Calculated properties

orthorhombic Cu3S [Cmcm]
functional: DFT-PBEsol
formation enthalpy: 0.1 eV per atom